We ran r2SCAN on r2SCAN+rVV10 geometries on a surface Ti atom (bonded to 5 N, and to B of the adsorbate; level with the adsorbate-free surface's top heavy atom) beside the adsorbed product of the step B2H6 → H* + B2H5* (B2H6 dissociates at its B-H bond) on clean (100)-oriented TiN surface (0.86 nm⁻² coverage) (remark: the product may have lower forms) and found that its Bader atomic charge q(Ti) in the electronic ground state is 1.82 e and its Bader charge on core-ionised Ti, counting the hole's positive charge is 1.43 e. We ran r2SCAN on r2SCAN+rVV10 geometries on a Ti atom (in Cl3Ti; bonded to 3 Cl, and to 3 O of the surface) of the adsorbed product of the step O-H* + TiCl4 → O-TiCl3* + HCl on hydroxylated hexagonal La2O3(0001), with 10.0 OH per nm² (coverage 0.83 per nm²) (remark: one of several forms of this termination; the surface is metastable, as it has a lower form; the product may have lower forms) and found that its Bader atomic charge q(Ti) in the electronic ground state is 2.19 e. We ran r2SCAN on r2SCAN+rVV10 geometries on a surface Ti atom (bonded to 8 Si, and to Cl of the adsorbate; 0.1 Å above the adsorbate-free surface's top heavy atom; one of 2 alike) beside intact adsorbed MoCl5 on bare C54-TiSi2(001) (coverage 0.64 per nm²) (remark: the thin slab distorts; the surface is metastable, as it has a lower form; at best metastable, as a reacted form is lower) and found that its Bader atomic charge q(Ti) in the electronic ground state is 1.32 e and its site-resolved Ti spin moment in the electronic ground state is -0.01 μB. We ran r2SCAN on an O–Ti defect pair (OC–TiSi) in 4H-carborundum (4H polytype, charge 0, on the C site with 4 Si at 1.88 to 1.90 Å and the Si site with 4 C at 1.88 to 1.89 Å, atom: Ti with 3 C at 2.00 to 2.24 Å and 1 O at 2.10 Å, part of the defect) (remark: the ground state's spin is unsure) and found that its ground-state q_Bader(Ti) is 1.69 e. When a Ga–H defect pair (Ga_Ti–H_i) in rutile titanium(IV) oxide (charge 0, atom: Ti with 6 O at 1.85 to 2.13 Å and 1 H at 2.37 Å, 2.4 Å from the defect) is calculated with r2SCAN, the ground-state q_Bader(Ti) is 2.33 e and the change in Ti Bader charge relative to the perfect crystal is -0.02 e. We ran r2SCAN on r2SCAN+rVV10 geometries on a Ti atom (bonded to 4 O, and to 3 O of the surface) of intact adsorbed Ti(OMe)4 on bare (0001) surface of α-Al2O3 (0.73 nm⁻² coverage) and found that its Bader atomic charge q(Ti) in the electronic ground state is 2.30 e. When interstitial Ti in amorphous Ir45Ta55 (inserted into the largest voids, then relaxed, average over sites) is calculated with r2SCAN (remark: a learned potential made the glass), the Bader charge of Ti at the transition state of the easiest hop is 1.20 e, the volume enclosed by the zero-flux surfaces around Ti at the lowest-barrier hop's saddle point is 10.1 Å3, the atomic magnetic moment of Ti at the saddle of the minimum-barrier hop is 0 μB and the minimum Ti–neighbour separation at the saddle point of the most facile hop is 2.41 Å. When a Ti atom (in Cl3Ti; bonded to 3 Cl, and to Si of the surface) of the adsorbed product of the step Si-H* + TiCl4 → Si-TiCl3* + HCl on dimerized (100) surface of Si0.5Ge0.5 with (2×1) periodicity and one hydrogen atom adsorbed on each dimer atom (0.82 nm⁻² coverage) is calculated with r2SCAN on r2SCAN+rVV10 geometries (remark: one random arrangement of the alloy; the product may have lower forms), the Bader atomic charge q(Ti) in the electronic ground state is 1.75 e. When an Ti-atom interstitial in amorphous SiCN:H film material with hydrogen concentration of 39 at.% (charge: 0, configurational average over supercells) is calculated with r2SCAN (remark: the glass is a bond-switching model), the Bader charge of Ti at the start of migration is 1.79 e, the total magnetic moment in the initial state of migration is 0.5 μB, the Ti nearest-neighbor distance before migration is 1.79 Å and the initial-state strain energy of the glass matrix for migration is 8.18 eV. When Ti in an interstitial position (Ti_i) in trigonal ditantalum carbide (Ta2C) (P-3m1) is calculated with r2SCAN, the partial charge on titanium from Bader analysis is 0.12 e, the Ti magnetic moment is 0 μB, the Ω_rel is 19.1 Å3, the shortest titanium-tantalum distance is 2.39 Å and the shortest titanium-carbon distance is 2.39 Å. We ran r2SCAN on a Ti atom (bonded to 5 N at 2.07 to 2.12 Å and 1 O at 2.08 Å; bonded to the added O; 2.2 Å into the electrode from the electrode's outer plane against the amorphous HfO2) at O on N's site (in the electrode's outer plane against the amorphous HfO2) in a stack of amorphous layers of HfO2 and SiO2 between TiN(001) contacts with 1.7 × 10¹⁴ cm⁻² of additional oxygen (remark: one small model of the interface; the stack has a lower, rebuilt form) and found that its net atomic charge of Ti from Bader analysis of the ground state is 1.85 e. When a Ti atom (bonded to 5 N at 2.06 to 2.14 Å and 1 O at 2.10 Å; bonded to the added O; 2.3 Å into the electrode from the electrode's outer plane) at interstitial O (0.3 Å into the electrode from the electrode's outer plane) in a stack of O-enriched TiN(001)/monoclinic HfO2(010)/TiN(001) heterostructure (O excess of 7.5 nm⁻²) is calculated with r2SCAN (remark: one small model of the interface; includes a wider rearrangement of the stack; atoms move off their sites), the net atomic charge of Ti from Bader analysis of the ground state is 1.96 e.